When PtCoNi2Si8 (R3m) (at 6 GPa) is calculated with PBEsol, the DOS within ~0.4 eV of EF is 0.210 states/eV per atom. When Pt₁₀SrBa (P6/mmm, No. 191) (under biaxial strain of +1% in the (0001) plane) is calculated with PBE, the DOS within ~0.4 eV of EF is 0.759 states/eV per atom, the strain-induced change in total energy is 2.564 meV per atom and the mean biaxial stress (tension positive) is 2.096 GPa. When V₂Hf₃S₂Se₈ (P3m1, No. 156) is calculated with PBE+D3(BJ), the DOS within ~0.4 eV of EF is 0.400 states/eV per atom, the electron spin polarization in an energy window around EF is 62.29 % and the maximum local spin moment is 1.217 μ_B. When Mo₅HfCN₅ (P3m1, No. 156) (under biaxial strain of -1.5% in the (112̄0) plane) is calculated with PBE, the DOS within ~0.4 eV of EF is 0.402 states/eV per atom. When VHf₂N₃ (P2/m, No. 10) is calculated with PBEsol, the DOS within ~0.4 eV of EF is 0.432 states/eV per atom, the electron spin polarization in an energy window around EF is 18.31 % and the maximum local spin moment is 1.216 μ_B. We ran PBEsol on Ni₅Pd₄Fe₂Mn (Pmm2, No. 25) (biaxially strained by +2.4% in the (100) plane, cell otherwise fixed) and found that its DOS within ~0.4 eV of EF is 0.803 states/eV per atom, its electron spin polarization in an energy window around EF is -46.34 %, its maximum local spin moment is 3.749 μ_B and its mean biaxial stress (tension positive) is 9.322 GPa. When MoNb₃S₈ (Cm, No. 8) (biaxially strained by +2.4% in the (100) plane, cell otherwise fixed) is calculated with PBE+D3(BJ), the DOS within ~0.4 eV of EF is 0.531 states/eV per atom, the strain-induced change in total energy is 15.10 meV per atom and the mean biaxial stress (tension positive) is 5.607 GPa. We ran PBE+D3(BJ) on GaB₅N₄P₂ (P3m1, No. 156) and found that its DOS within ~0.4 eV of EF is 0.193 states/eV per atom. When MgCo6Si4Ge2 (P3m1) (+2% biaxial strain in the (0001) plane) is calculated with optB86b-vdW, the DOS within ~0.4 eV of EF is 0.496 states/eV per atom. We ran PBE on CoRhAs (Pnma, No. 62) (+3.6% [010] uniaxial strain, lateral dimensions fixed) and found that its DOS within ~0.4 eV of EF is 0.855 states/eV per atom, its electron spin polarization in an energy window around EF is -27.79 %, its maximum local spin moment is 0.458 μ_B and its applied uniaxial stress (σ > 0 for tension) is 9.001 GPa. We ran r2SCAN on AlB₃P₄ (C2/m, No. 12) and found that its DOS within ~0.4 eV of EF is 0.127 states/eV per atom. When W₄V₃N₇ (P3m1, No. 156) (+1.6% [0001] uniaxial strain, lateral dimensions fixed) is calculated with r2SCAN, the DOS within ~0.4 eV of EF is 0.432 states/eV per atom, the strain-induced change in total energy is 6.062 meV per atom and the applied uniaxial stress (σ > 0 for tension) is 12.60 GPa.